Computed values

clean (110) surface of rutile-phase TiO2 following HBr adsorption to a coverage of 7.8 molecules/nm², removal of one surface atom as H2O(g), in-plane supercell area: 1.15 nm2 by HSE06//r²SCAN+rVV10 (remark: not checked against measurements; an upper bound; sensitive to the slab's thickness) -> removal energy (at the easiest site found, with any ligands taken from the surface) 0.66 eV
gaseous ZnMeEt⁺, doublet, cation of: ethyl(methyl)zinc by ωB97X-D3(BJ) -> shortest Zn-C distance (center to ligand) 1.957 Å, longest Zn-C distance (center to ligand) 2.155 Å, C-Zn-C angle 179 degrees
SiH2Cl* dissociation to SiHCl* + H* at the (211) surface of rhodium by optB88-vdW//rev-vdW-DF2 (remark: not checked against measurements; a bond is so stretched that an adsorbate may be little more than its pieces) -> reaction energy (each species adsorbed separately) -0.34 eV
fluorite-type Al2Pt [Fm-3m], r2SCAN-optimized geometry by r2SCAN meta-GGA -> mean Fermi velocity 11.2 ×10⁵ m/s
Ru [P63/mmc], I2 stacking fault on (0001), under 3% compressive strain along the plane's normal, counting the work against that constant stress by r2SCAN meta-GGA (remark: rough) -> expansion normal to the fault 0.07 Å
breakdown of WO(OH) already adsorbed on tungsten (110) into WO* and OH* by rev-vdW-DF2 (remark: this method missed its lab check) -> activation barrier from the adsorbed reactant 1.10 eV
oxidation of Si(OH)3–GeH3 (SiGe model cluster) at the Si–Ge bond by CH3COOOH(aq), reactants plus 3 explicit H2O, etchant conc. 1 M, multistep oxidative route by ωB97M-V/SMD//B3LYP-D4 (remark: this method missed its lab check) -> electronic energy of the product complex relative to the separated reactants -536.1 kJ/mol
Cl replacing Si at the (011) twin boundary of C54-type TiSi2, 0.88 nm⁻² solute, setting a < b < c by RPBE (remark: not checked against measurements) -> segregation energy from the same sort of site in bulk TiSi2 (negative if bound) (most stable site) -0.10 eV
RhF4 adsorbed on Si-terminated MnP-type RhSi(011) (axes b < a < c) by detailed balance with unit sticking on r²SCAN+rVV10//rev-vdW-DF2 (remark: the same calculation in rev-vdW-DF2 missed its lab check on binding energies) -> log10 of the desorption rate constant in s⁻¹ (200 °C) -49.0, log10 of the desorption rate constant in s⁻¹ (300 °C) -37.4, log10 of the desorption rate constant in s⁻¹ (400 °C) -29.2
Pca2₁ HfO2 with 6.25% Gd on cation sites, compensated by vacancies on 1.56% of O sites, (111) film with ε_xx = ε_yy = -3% in the film plane, one quasirandom Hf30Gd2O63 supercell, monodomain, index 1 for the long axis, index 3 for the polarization direction relative to fluorite by DFT (PBEsol) (remark: not checked against measurements) -> elastic constant C44 85 GPa, elastic constant C55 82 GPa, elastic constant C66 123 GPa
aqueous [TaO(NH3)(OH)3(H2O)], distorted octahedral, singlet by ωB97M-V/SMD//B3LYP-D4 with no outer waters -> HOMO energy -10.621 eV, LUMO energy (may be a diffuse state) 0.695 eV, continuum solvation energy -191.9 kJ/mol, dipole moment 15.02 D
Ni_5 cluster on the clean m-HfO2(-111) surface, lowest-lying isomer found, unreacted with the support by rev-vdW-DF2 (remark: the same calculation in r2SCAN+rVV10 missed its lab check; the program warned about an electronic state) -> binding energy per atom against free atoms (positive if bound) 3.44 eV